Relaxed structures from a DFT study of interstitial O near the interface of amorphous Al2O3 on amorphous InGaZnO4

They can include metastable forms and reference structures, such as a clean host or a free molecule. Learned potentials proposed many of the starting structures, and made any amorphous part.

A periodic cell (Al52Ga20In20O159Zn20, charge +1, net moment 1 μB), relaxed in HSE06:
271
Lattice="11 0 0 0 11 0 0 0 25.6374" pbc="T T T"
O 0.283 9.934 0.245
Ga 8.304 3.772 0.262
O 7.57 9.407 0.257
In 2.537 3.87 0.409
O 5.639 7.1 0.542
Zn 6.912 0.185 0.676
Zn 3.537 0.539 0.666
Ga 5.513 5.192 0.797
O 9.12 5.321 0.958
O 5.715 3.119 1.061
In 0.065 6.16 1.078
In 3.598 7.535 1.089
O 1.432 7.753 1.117
In 9.424 9.084 1.06
O 3.718 5.384 1.181
O 3.007 2.193 1.628
O 9.002 2.738 1.633
Zn 10.92 2.937 1.615
O 3.341 9.814 1.595
O 0.328 1.01 1.712
Zn 1.461 9.668 1.843
O 0.878 4.504 2.2
O 5.816 0.288 2.343
Ga 5.785 2.124 2.536
O 9.752 7.58 2.538
O 8.779 10.581 2.493
O 6.21 5.119 2.576
Zn 8.779 5.817 2.826
O 6.921 6.287 2.985
Ga 10.336 0.337 3.082
O 4.374 7.726 3.105
Ga 2.82 2.059 3.432
Zn 8.805 2.935 3.546
O 0.404 9.789 3.499
In 4.272 9.92 3.471
O 1.103 6.773 3.732
O 7.121 2.108 3.811
O 4.583 2.683 3.864
Zn 4.909 4.696 3.973
Ga 1.344 4.922 3.966
Ga 10.795 8.037 3.999
O 2.899 0.392 4.127
In 7.385 10.978 4.169
O 9.344 4.611 4.297
Zn 2.928 7.167 4.268
O 1.64 3.052 4.387
O 10.082 1.525 4.47
In 6.071 7.51 4.501
O 3.191 5.228 4.582
O 5.962 9.551 4.582
Zn 1.608 10.245 5.028
O 2.96 8.887 5.124
O 7.888 7.087 5.35
Ga 5.718 2.494 5.48
O 6.151 4.317 5.492
O 8.764 10.13 5.529
Zn 0.127 3.051 5.688
O 10.695 8.199 5.8
O 0.865 4.971 5.893
O 6.66 1.032 6.006
In 8.276 5.147 5.972
O 4.978 6.892 6.18
In 2.789 4.109 6.395
In 9.769 0.632 6.463
O 4.143 2.4 6.583
O 0.837 10.833 6.727
Zn 0.318 6.59 6.753
In 8.76 8.355 6.751
In 3.822 8.377 6.949
Zn 2.722 1.02 7.1
O 9.752 2.677 7.059
O 1.496 2.636 7.247
O 4.159 10.467 7.301
Zn 5.633 5.443 7.368
O 9.494 6.344 7.481
O 1.753 7.764 7.627
In 6.355 10.89 7.668
O 7.437 4.49 7.761
O 7.098 8.932 7.913
Ga 0.822 9.37 7.875
O 8.446 0.492 8.135
O 3.986 4.556 8.051
In 8.055 2.6 8.457
Ga 4.394 2.763 8.559
O 10.128 9.099 8.619
O 6.063 1.951 8.687
In 0.203 3.079 8.842
Zn 8.549 5.541 9.031
O 4.183 8.397 9.048
O 3.305 1.235 9.105
Ga 3.871 10.301 9.185
O 5.931 6.17 9.27
O 1.958 9.841 9.332
O 10.938 1.157 9.587
Zn 2.276 7.724 9.595
O 9.367 3.79 9.686
In 6.273 8.202 9.667
O 5.65 10.446 9.821
In 9.353 10.942 9.943
Zn 1.645 0.579 10.129
Ga 9.995 7.933 10.129
O 1.548 3.95 10.167
O 8.347 7.085 10.242
Ga 4.705 5.32 10.314
O 4.464 3.474 10.393
O 0.53 7.019 10.403
Zn 6.087 1.268 10.568
O 8.037 1.442 10.607
O 3.221 6.457 10.745
Ga 2.84 3.056 11.238
O 9.769 9.411 11.287
In 1.376 5.518 11.613
O 2.225 1.411 11.729
In 9.02 2.845 11.705
O 5.897 8.501 11.947
O 3.37 9.334 11.878
O 5.446 5.937 12
Zn 7.543 6.3 11.961
Ga 4.249 7.528 11.983
O 5.208 1.234 12.258
O 10.868 3.338 12.402
O 8.15 4.566 12.433
Zn 4.971 10.343 12.402
O 2.822 4.287 12.581
O 10.202 1.173 12.818
Ga 1.047 1.222 13.107
Ga 9.792 8.912 13.066
O 8.289 7.769 13.196
Zn 4.396 4.912 13.428
O 0.53 8.194 13.38
Ga 2.27 9.052 13.35
O 0.407 5.508 13.493
O 3.257 7.28 13.485
Ga 5.93 2.025 13.705
O 7.79 2.162 13.708
Ga 6.685 8.444 13.768
O 1.521 10.677 13.949
O 5.896 3.831 14.023
Al 7.762 4.048 14.073
O 6.229 10.186 14.075
Al 0.073 3.903 14.165
O 1.102 2.482 14.374
O 9.521 9.952 14.539
Al 0.586 6.859 14.57
In 9.296 1.086 14.816
O 9.423 3.707 14.879
O 7.494 5.556 15.047
O 3.098 9.158 15.106
O 5.765 7.582 15.211
Al 3.623 7.445 15.317
O 5.34 1.445 15.393
O 4.152 5.666 15.36
O 1.944 6.671 15.626
O 10.18 7.184 15.555
Al 1.961 10.372 15.704
Al 6.178 10.911 15.683
Al 5.855 5.669 15.829
O 3.101 3.372 15.877
O 0.671 4.242 16.019
Al 9.85 8.941 15.972
Al 1.448 2.484 16.122
Al 2.471 5.008 16.087
Al 8.624 6.472 16.098
O 7.827 0.294 16.21
O 2.266 0.95 16.327
Al 4.62 2.737 16.45
O 8.218 8.255 16.353
O 0.452 9.616 16.391
O 10.553 1.842 16.473
Al 9.813 3.523 16.697
O 5.77 4.083 16.791
O 5.524 9.714 16.789
Al 6.542 8.21 16.92
O 8.945 5.1 17.202
O 8.089 2.759 17.253
O 6.712 6.382 17.34
O 3.93 7.607 17.273
Al 7.306 4.274 17.629
O 2.718 10.095 17.674
Al 7.905 1.102 17.786
O 2.491 5.189 17.849
Al 4.185 9.249 17.839
O 4.302 1.892 17.945
O 1.55 2.558 18.058
Al 0.967 9.533 18.11
Al 2.638 1.003 18.158
Al 2.735 6.835 18.36
O 10.335 3.481 18.503
O 6.49 0.483 18.64
Al 10.899 1.752 18.642
O 1.375 7.896 18.568
O 10.219 9.061 18.638
Al 1.158 4.272 18.674
O 6.747 8.466 18.699
O 0.891 0.18 18.823
O 9.338 0.774 18.75
O 0.123 5.709 18.928
Al 7.216 6.761 19.142
Al 9.463 5.018 19.227
O 7.479 4.701 19.327
O 8.948 6.798 19.325
Al 10.702 7.404 19.308
Al 5.121 1.452 19.476
O 4.55 9.288 19.618
Al 9.484 10.277 19.677
Al 6.382 9.917 19.793
O 3.343 0.82 19.883
O 3.478 6.691 19.95
O 5.96 6.343 20.326
O 0.463 1.889 20.433
O 6.002 2.745 20.439
O 1.897 4.204 20.352
O 7.992 10.142 20.507
Al 0.98 0.172 20.717
Al 4.859 7.715 20.74
Al 6.162 4.574 20.762
O 2.047 9.711 20.835
O 5.568 0.293 20.872
Al 3.745 10.394 20.945
O 9.768 4.68 20.955
O 0.105 7.437 21.034
Al 2.966 5.435 21.065
O 10.439 10.377 21.101
O 6.221 8.731 21.432
Al 1.313 2.956 21.478
O 4.398 4.519 21.602
Al 6.607 1.592 21.794
Al 0.072 5.739 21.826
Al 1.664 8.14 21.781
O 3.628 8.232 21.992
Al 7.605 9.566 22.13
O 8.265 2.281 22.226
O 1.847 6.253 22.151
O 7.204 4.806 22.265
Al 8.862 4.108 22.362
O 1.012 0.457 22.522
O 2.712 2.415 22.477
O 0.451 3.942 22.62
O 3.86 10.88 22.747
Al 4.167 3.318 22.876
Al 10.617 10.23 22.875
O 6.998 0.052 22.989
O 9.076 9.043 22.987
O 5.61 2.318 23.097
O 9.844 5.898 23.136
Al 2.481 0.824 23.295
O 0.787 8.86 23.273
O 5.05 6.398 23.518
Al 6.61 5.738 23.649
Al 4.165 7.867 23.62
Al 5.355 10.765 23.701
Al 9.318 7.435 23.769
Al 8.688 1.674 23.856
O 10.003 0.514 24.175
O 9.291 3.499 24.163
O 7.609 7.127 24.168
O 5.402 9.068 24.208
Al 0.061 3.962 24.3
O 4.077 3.445 24.635
O 2.86 8.056 24.755
O 2.131 0.566 24.959
Al 5.7 2.519 24.97
O 6.713 4.575 25.039
Al 1.082 8.435 25.006
O 5.181 0.723 25.193
O 7.496 1.894 25.162
O 1.036 5.126 25.16
O 10.305 7.69 25.225
Al 6.574 8.162 25.185
O 0.545 2.604 25.333
Al 0.424 0.767 25.495

A periodic cell (Al104Ga40In40O317Zn40), relaxed in HSE06:
541
Lattice="11 11 0 -11 11 0 0 0 25.6374" pbc="T T T"
O -3.421 9.452 0.211
O 0.269 9.901 0.218
Ga -2.736 3.725 0.317
O 7.568 9.421 0.277
Ga -2.678 14.76 0.254
O 0.265 20.921 0.253
In 2.508 3.889 0.437
In 2.607 14.92 0.473
O 5.627 7.117 0.568
O -5.292 7.177 0.619
Zn -4.082 11.219 0.647
Zn 6.837 11.183 0.612
Zn -7.463 11.546 0.653
Zn 3.587 11.507 0.683
Ga -5.485 16.209 0.816
In -7.398 7.521 1.043
In -1.59 9.071 1.043
O -1.877 16.309 0.964
O -2.04 5.306 1.069
In -0.069 6.126 1.139
In 3.559 7.518 1.112
O 1.368 7.699 1.12
O -5.285 14.135 1.064
Ga 5.688 16.292 1.056
In 0.067 17.139 1.071
O 1.433 18.734 1.093
In -1.585 20.07 1.1
O 3.714 5.382 1.193
O 5.861 14.201 1.168
O 3.839 16.392 1.262
O -1.972 2.663 1.636
O 3.319 9.747 1.572
O -7.644 9.818 1.574
O -7.999 13.188 1.625
O 3.076 13.196 1.622
O -1.964 13.722 1.621
Zn -0.043 13.895 1.592
O 0.349 0.967 1.744
Zn -0.068 2.893 1.653
O 0.365 11.967 1.708
Zn 1.444 9.633 1.823
Zn -9.519 9.65 1.83
O 0.853 4.484 2.211
O 5.62 11.282 2.167
O 0.939 15.462 2.156
O -5.174 11.298 2.319
O -1.336 7.526 2.515
O -2.201 10.571 2.465
Ga 5.79 13.05 2.548
Ga -5.202 13.133 2.533
O -1.216 18.531 2.533
O 8.839 10.483 2.629
O -4.807 16.128 2.603
O -4.611 5.557 2.84
Zn -2.225 16.788 2.835
Zn -2.551 5.766 2.926
O -6.674 7.713 3.046
O -4.076 17.284 3.017
O 4.369 7.7 3.135
Ga -0.639 11.301 3.075
Ga 10.402 11.285 3.151
In 4.317 9.893 3.423
Ga -8.166 13.021 3.43
Ga 2.868 13.006 3.419
O 0.401 9.735 3.49
In -6.708 9.886 3.455
Zn -2.169 13.898 3.537
O 0.47 20.724 3.513
Zn -2.189 2.801 3.553
O 1.093 6.74 3.742
O 1.155 17.706 3.677
O 7.132 12.924 3.815
O -3.86 13.091 3.797
Ga -0.245 7.98 3.944
O 4.625 13.635 3.89
O -6.413 13.667 3.858
Ga 1.414 15.861 3.931
Ga 1.314 4.885 3.986
Zn 5.05 15.636 3.974
Zn -6.098 15.685 4.014
Ga -0.149 18.964 3.986
In -3.625 10.938 4.112
O 2.91 11.326 4.086
O -8.075 11.35 4.132
In -4.959 7.332 4.248
O -1.72 4.505 4.262
Zn 2.921 7.143 4.304
O 1.668 13.994 4.344
O -1.662 15.581 4.29
Zn 2.955 18.1 4.276
O 1.633 3.008 4.364
O -4.953 9.392 4.405
In 7.566 10.909 4.378
O -0.923 1.436 4.543
In 6.081 7.501 4.547
O 6.049 9.546 4.478
O -0.897 12.48 4.464
O 3.269 16.158 4.54
O 3.165 5.195 4.602
O -3.085 6.899 4.969
Zn 1.626 10.184 5.024
O -7.972 8.821 5.127
Zn -9.343 10.166 5.05
O 2.99 8.852 5.17
O -3.115 18.059 5.414
O -2.253 10.095 5.478
Ga -5.284 13.447 5.475
Ga 5.747 13.367 5.522
O 6.218 15.17 5.511
O -4.84 15.267 5.501
Zn 0.104 2.9 5.654
O -0.382 8.128 5.74
Zn 0.143 13.98 5.656
O 8.868 10.103 5.782
O 0.91 15.898 5.843
O -0.257 19.091 5.775
O 0.811 4.899 5.903
O -4.409 11.921 5.928
In -2.752 5.015 5.951
In -2.718 16.097 5.984
O -5.891 6.824 6.101
O 6.736 11.96 6.118
O 4.974 6.866 6.204
In 2.82 15.01 6.335
In 2.76 4.038 6.39
In -2.364 8.246 6.525
In -1.222 11.557 6.464
O -6.851 13.34 6.571
O 4.161 13.3 6.575
Zn 0.27 6.559 6.715
O 0.821 10.745 6.721
Zn 0.372 17.502 6.743
O -10.072 10.729 6.768
In 9.874 11.521 6.835
In -2.173 19.259 6.845
In -7.058 8.286 6.928
In 3.821 8.346 7.009
O -1.243 13.61 7.029
O -1.25 2.604 7.115
Zn -8.229 11.937 7.089
Zn 2.751 11.936 7.137
O 1.489 2.527 7.186
O 1.51 13.535 7.175
O -6.8 10.388 7.291
Zn -5.354 5.394 7.388
O -1.63 6.341 7.356
O 4.183 10.426 7.367
Zn -5.365 16.41 7.399
O -1.45 17.221 7.459
In -4.62 10.841 7.646
O 1.852 18.644 7.606
O 1.706 7.719 7.65
O -3.562 4.452 7.789
O -3.943 8.829 7.778
In 6.442 10.856 7.828
O -3.559 15.457 7.782
Ga 0.809 9.341 7.939
Ga 0.905 20.236 7.881
O 3.982 4.498 8.01
O 7.093 8.864 7.956
O 3.997 15.498 7.976
O -2.557 11.437 8.125
O 8.482 11.442 8.455
In -2.909 13.566 8.477
Ga -6.577 13.726 8.548
Ga 4.398 13.735 8.543
O -0.793 19.91 8.523
In 8.074 13.591 8.553
O -0.867 9.096 8.691
O -4.91 12.902 8.657
O 6.067 12.929 8.684
In 0.251 3.066 8.806
In 0.258 14.027 8.799
Zn -2.469 5.576 9
O -6.758 8.327 9.03
Zn -2.389 16.485 9.042
O 4.19 8.361 9.102
O -7.643 12.162 9.089
O 3.309 12.221 9.143
Ga -7.085 10.217 9.181
O -5.058 6.115 9.29
O 5.903 6.119 9.295
O -8.991 9.751 9.341
Ga 3.884 10.263 9.252
O 1.968 9.803 9.368
O -0.037 1.089 9.453
O -1.543 3.879 9.642
Zn 2.242 7.633 9.624
In -4.68 8.16 9.63
O -0.042 12.116 9.563
O -1.565 14.752 9.638
Zn 2.292 18.598 9.586
In 6.289 8.136 9.708
O -5.275 10.386 9.785
O 5.642 10.468 9.928
O 1.653 3.926 10.035
In -1.632 10.919 9.957
O 1.678 14.92 9.999
Zn -9.325 11.529 10.051
Ga -0.999 18.932 10.112
O -2.68 7.111 10.235
Ga -1.007 7.94 10.188
Zn 1.648 11.536 10.174
O -2.639 18.039 10.239
Ga 4.686 5.295 10.369
O 0.483 6.952 10.436
O -6.5 14.438 10.375
O 4.53 14.447 10.377
Ga 4.727 16.304 10.39
O 0.517 17.976 10.431
In 9.395 11.229 10.467
Zn -4.857 12.237 10.554
Zn 6.032 12.41 10.603
O -2.911 12.468 10.596
O 7.974 12.753 10.699
O 3.196 6.419 10.789
O 3.243 17.434 10.774
Ga 2.856 3.031 11.189
Ga 2.864 14.036 11.175
O -1.246 9.407 11.342
O -1.253 20.374 11.301
In 1.215 5.355 11.639
In 1.224 16.361 11.596
In -1.826 3.088 11.706
O -8.842 12.412 11.662
O 2.173 12.445 11.741
In -1.811 13.823 11.71
O -7.601 9.358 11.863
O 3.383 9.358 11.869
O 5.433 5.93 12.034
Zn -3.493 6.375 11.993
Ga -6.759 7.525 12.002
Ga 4.213 7.516 11.998
O -5.089 8.486 11.984
O 5.896 8.47 11.957
Zn -3.444 17.253 11.967
O -5.555 5.941 12.052
O -5.739 12.221 12.244
O -0.065 14.727 12.183
O -0.032 3.709 12.302
Zn 5.03 10.341 12.33
O 5.207 12.247 12.302
Zn -5.999 10.335 12.425
O -2.876 15.5 12.402
O -0.903 1.036 12.53
O 2.828 4.234 12.55
O -2.898 4.648 12.466
O 2.85 15.277 12.501
O -0.844 12.146 12.845
Ga 0.908 1.247 12.98
Ga -1.198 8.967 13.138
Ga 0.98 12.303 13.12
Ga -1.201 19.893 13.096
O -2.695 7.793 13.249
O -2.707 18.745 13.215
Ga -8.723 9.099 13.324
Zn 4.358 4.888 13.435
Ga 2.297 9.132 13.362
O 0.541 19.247 13.432
O 3.258 7.354 13.531
O 0.55 8.304 13.459
Zn 4.349 15.898 13.458
O 3.262 18.352 13.525
O 0.59 5.636 13.663
Ga -5.055 13.036 13.704
Ga 5.949 13.042 13.732
O 0.622 16.587 13.679
Ga 6.683 8.433 13.77
Ga -4.308 8.462 13.803
O -3.207 13.189 13.816
O 7.809 13.209 13.796
O -9.51 10.739 13.876
Al 0.008 14.989 13.932
O 1.555 10.776 13.954
O -5.121 14.84 14.028
O 5.879 14.844 14.041
Al 0.068 4.016 14.103
Al -3.259 4.095 14.097
O -4.757 10.207 14.094
O 6.261 10.186 14.066
Al -3.236 15.054 14.069
O 0.881 2.442 14.328
O 1.028 13.629 14.361
O -1.507 9.948 14.635
O 9.504 9.96 14.556
Al 0.65 7.001 14.678
Al 0.649 17.965 14.675
In -1.695 12.068 14.82
In 9.297 12.072 14.763
O -1.522 14.858 14.847
O -1.572 3.848 14.859
O -3.527 16.573 15.04
O -3.544 5.601 15.076
O -7.917 9.238 15.102
O 3.111 9.226 15.132
O -5.263 7.624 15.241
O 5.738 7.596 15.217
Al -7.361 7.518 15.338
Al 3.645 7.5 15.339
O 4.127 5.687 15.354
O -5.685 12.455 15.383
O 5.335 12.451 15.408
O 4.131 16.709 15.361
O -0.794 7.244 15.643
Al -9.09 10.441 15.623
O -0.81 18.243 15.602
Al 1.961 10.441 15.694
Al -4.816 10.943 15.696
Al 6.187 10.918 15.673
O 3.062 3.384 15.811
O 1.979 6.768 15.767
Al -5.168 16.675 15.819
O 1.976 17.772 15.769
Al -5.177 5.705 15.858
O 3.079 14.413 15.865
O 0.677 4.252 16.035
Al -1.184 19.985 16.031
Al 1.386 2.506 16.065
Al 2.456 5.037 16.081
Al -2.36 6.501 16.08
Al -1.168 8.981 16.097
Al 1.401 13.542 16.124
Al 2.479 16.06 16.131
Al -2.368 17.49 16.066
O -3.177 11.31 16.242
O 7.831 11.303 16.212
O 8.18 8.259 16.343
O -8.777 11.988 16.298
O 2.245 12.015 16.327
O -0.507 1.868 16.448
O -2.816 8.251 16.383
O 0.473 9.667 16.393
O -0.466 12.884 16.433
Al -6.411 13.761 16.413
Al 4.598 13.762 16.438
O 0.702 15.274 16.366
O 0.446 20.669 16.367
Al -1.213 3.562 16.668
Al -1.149 14.584 16.68
O 5.525 9.74 16.791
O -5.472 9.761 16.809
O -5.257 15.097 16.783
O 5.74 15.108 16.794
Al -4.494 8.225 16.948
Al 6.506 8.21 16.925
O -2.081 5.141 17.211
O -2.92 13.804 17.227
O 8.059 13.805 17.242
O -2.07 16.14 17.2
O -7.038 7.683 17.291
O 3.962 7.654 17.298
O -4.331 17.387 17.348
O -4.356 6.398 17.387
Al -3.726 4.321 17.634
Al -3.711 15.312 17.614
O -8.284 10.168 17.7
O 2.726 10.162 17.696
Al -6.819 9.326 17.848
Al 4.187 9.301 17.847
Al 7.892 12.143 17.767
Al -3.096 12.158 17.787
O 2.508 5.194 17.853
O -6.723 12.929 17.923
O 4.293 12.932 17.945
O 2.588 16.23 17.893
O 1.519 2.574 18.041
Al 0.984 9.578 18.102
Al -8.381 12.046 18.136
O 1.532 13.548 18.111
Al 0.975 20.581 18.078
Al 2.632 12.053 18.162
Al 2.723 6.864 18.324
Al 2.745 17.897 18.344
O -0.688 3.509 18.485
O -0.709 14.493 18.529
Al 1.126 15.327 18.516
Al -0.126 1.786 18.641
Al 1.141 4.295 18.641
O 1.37 7.939 18.566
O -0.818 9.085 18.558
O -4.517 11.544 18.648
O 6.482 11.52 18.638
O 1.374 18.951 18.563
O -0.812 20.091 18.565
O -4.266 8.498 18.724
O 6.726 8.485 18.704
Al -0.106 12.795 18.709
O -10.146 11.206 18.822
O -1.669 11.813 18.76
O 9.314 11.81 18.75
O 0.11 5.739 18.883
O 0.861 11.188 18.862
O 0.1 16.757 18.855
Al -3.801 17.776 19.14
Al -1.551 5.047 19.208
Al -3.799 6.787 19.157
Al -1.543 16.048 19.209
O -3.538 4.739 19.338
O -2.061 6.831 19.332
Al -0.307 7.429 19.277
O -3.543 15.738 19.321
O -2.067 17.832 19.329
Al -0.311 18.436 19.27
Al -5.896 12.505 19.463
Al 5.12 12.498 19.473
O 4.544 9.335 19.631
O -6.454 9.352 19.626
Al 9.477 10.299 19.648
Al -1.513 10.3 19.655
Al -4.625 9.971 19.791
Al 6.375 9.954 19.787
O 3.452 6.728 19.936
O -7.673 11.881 19.879
O 3.34 11.871 19.89
O 3.47 17.761 19.95
O 1.861 4.233 20.341
O 5.944 6.381 20.34
O 1.847 15.264 20.301
O 0.438 1.916 20.432
O -5.047 6.386 20.359
O -5.017 13.794 20.437
O 5.992 13.793 20.441
O -3.007 10.178 20.497
O 7.99 10.151 20.493
O 0.441 12.89 20.491
Al -6.151 7.767 20.735
Al 4.839 7.75 20.741
Al -10.039 11.2 20.708
Al 0.971 11.175 20.744
O -8.953 9.757 20.837
Al -4.848 15.614 20.765
Al 6.146 15.616 20.783
O -1.234 4.697 20.934
O 2.064 9.731 20.85
Al -7.263 10.458 20.935
Al 3.746 10.455 20.937
O -5.442 11.349 20.873
O 5.573 11.343 20.873
O -1.232 15.717 20.938
Al 2.944 5.462 21.043
O 0.108 7.455 21.002
Al 2.938 16.469 21.019
O 0.105 18.471 20.996
O -0.563 10.35 21.094
O -0.571 21.381 21.082
O -4.797 8.786 21.442
O 6.195 8.774 21.448
Al 1.313 14.021 21.441
Al 1.285 2.987 21.473
O 4.373 4.556 21.605
O 4.362 15.557 21.605
Al 0.054 5.762 21.804
Al 1.664 8.147 21.776
Al -4.405 12.647 21.79
Al 6.6 12.655 21.803
Al 0.065 16.777 21.802
Al 1.66 19.171 21.759
O 3.613 8.211 22.014
O -7.383 8.269 21.991
O 1.822 6.253 22.148
Al -3.401 9.608 22.119
Al 7.594 9.602 22.122
O 1.836 17.288 22.133
O -2.743 13.323 22.221
O 8.266 13.327 22.235
O -3.816 4.839 22.293
O -3.8 15.841 22.269
Al -2.135 4.179 22.379
Al -2.125 15.167 22.364
O -10.013 11.482 22.517
O -8.316 13.448 22.484
O 2.685 13.443 22.483
O 0.415 3.951 22.633
O 1.008 11.417 22.554
O 0.449 14.982 22.61
O -7.152 10.925 22.741
O 3.856 10.913 22.735
Al -0.393 10.211 22.879
Al -6.861 14.357 22.883
Al 4.141 14.356 22.89
Al -0.399 21.248 22.864
O -1.947 9.053 22.98
O 9.059 9.072 22.985
O -4.008 11.093 22.985
O 6.992 11.089 22.989
O -1.211 5.916 23.085
O -5.404 13.369 23.094
O 5.616 13.404 23.098
O -1.188 16.941 23.097
O 0.755 8.817 23.273
Al -8.544 11.849 23.293
Al 2.471 11.845 23.308
O 0.769 19.875 23.263
O -5.973 6.433 23.57
O 5.048 6.412 23.561
Al -6.849 7.902 23.608
Al 4.151 7.874 23.643
Al -4.427 5.742 23.697
Al -5.654 10.8 23.687
Al 5.346 10.797 23.686
Al -4.391 16.756 23.665
Al -1.717 7.442 23.752
Al -2.306 12.694 23.839
Al -1.7 18.462 23.766
Al 8.688 12.712 23.86
O -1.717 3.525 24.198
O -3.416 7.14 24.172
O -5.62 9.104 24.21
O 5.378 9.102 24.235
O -1.016 11.507 24.165
O 9.991 11.53 24.179
O -1.686 14.521 24.157
O -3.403 18.152 24.188
Al 0.054 3.927 24.321
Al 0.106 14.923 24.298
O -6.951 14.467 24.644
O 4.067 14.459 24.657
O 2.844 19.071 24.741
O 2.832 8.022 24.768
Al 1.048 8.372 25.009
O -8.882 11.545 24.953
O 2.156 11.544 24.974
Al -5.308 13.56 24.966
Al 5.712 13.629 24.994
O -4.288 15.587 25.048
Al 1.059 19.436 24.996
O -4.323 4.595 25.088
O 5.177 11.798 25.145
O -3.5 12.931 25.149
O 0.955 5.123 25.206
O -0.744 7.654 25.222
Al -4.431 8.204 25.168
Al 6.554 8.181 25.203
O -5.82 11.759 25.18
O 7.489 12.931 25.165
O 1.068 16.099 25.166
O -0.708 18.687 25.223
O 0.542 13.559 25.314
O 0.551 2.58 25.353
Al 0.417 0.748 25.511
Al 0.438 11.733 25.482
